1. CuBa2O4 in I4/mmm, no. 139: r2SCAN+D3(BJ)-ATM mean density of states in a window of roughly ±0.2 eV centred on EF 0.419 states/eV per atom